Calculated properties

gas-phase dissociation Sc(tBu)Cl2⁺ (rearranged) → Sc(tBu)Cl⁺ + Cl / ωB97M-V//ωB97X-D3(BJ) (remark: not checked against measurements) / dissociation energy (T = 0 K) 3.46 eV
gas-phase dissociation TeH(NHtBu)⁻ (in loosely held pieces) → TeH⁻ + NHtBu / ωB97M-V//ωB97X-D3(BJ) (remark: not checked against measurements) / dissociation energy (T = 0 K) 0.45 eV
the gas-phase dissociation PMe2(tBu)⁺ → PMe2 + tBu⁺ / ωB97M-V//ωB97X-D3(BJ) (remark: not checked against measurements) / dissociation energy (T = 0 K) 1.90 eV
gas-phase dissociation Mo(PMe3)⁻ (in loosely held pieces) → Mo⁻ + PMe3 / ωB97M-V//ωB97X-D3(BJ) (remark: not checked against measurements) / dissociation energy (T = 0 K) 0.21 eV
gas-phase dissociation Ti(NHtBu)(OMe)3⁻ → Ti(NHtBu)(OMe)2 + OCH3⁻ / ωB97M-V//ωB97X-D3(BJ) (remark: not checked against measurements) / dissociation energy (T = 0 K) 3.01 eV
gas-phase dissociation YH(tBu)2⁻ (rearranged) → YH(tBu) + tBu⁻ / ωB97M-V//ωB97X-D3(BJ) (remark: not checked against measurements) / dissociation energy (T = 0 K) 3.18 eV
the gas-phase dissociation Co(CO)2(NO)(PMe3)⁻ → Co(CO)(NO)(PMe3)⁻ + CO / ωB97M-V//ωB97X-D3(BJ) (remark: not checked against measurements; spin-contaminated) / dissociation energy (T = 0 K) 1.05 eV
the gas-phase dissociation ScCl2(NEt2)⁺ → ScCl2 + NEt2⁺ (rearranged) / ωB97M-V//ωB97X-D3(BJ) (remark: not checked against measurements; unsure, as CCSD(T) disagrees) / dissociation energy (T = 0 K) 1.08 eV
gas-phase dissociation Nb(tBu)F4⁻ → NbF4 + tBu⁻ / ωB97M-V//ωB97X-D3(BJ) (remark: not checked against measurements) / dissociation energy (T = 0 K) 3.83 eV
gas-phase dissociation Mo(CO)(PMe3)⁻ → Mo(PMe3)⁻ (as loosely held pieces) + CO / ωB97M-V//ωB97X-D3(BJ) (remark: not checked against measurements; a ground state's spin is unsure; spin-contaminated) / dissociation energy (T = 0 K) 1.49 eV
gas-phase dissociation Ti(OMe)3(OSiMe3)⁻ → Ti(OMe)3⁻ + OSiMe3 / ωB97M-V//ωB97X-D3(BJ) (remark: not checked against measurements) / dissociation energy (T = 0 K) 5.27 eV
gas-phase dissociation MnCp(CO)2(NH3)⁻ (in loosely held pieces) → MnCp(CO)(NH3)⁻ (as loosely held pieces) + CO / ωB97M-V//ωB97X-D3(BJ) (remark: not checked against measurements; the double hybrid and the other functionals disagree; spin-contaminated) / dissociation energy (T = 0 K) 1.60 eV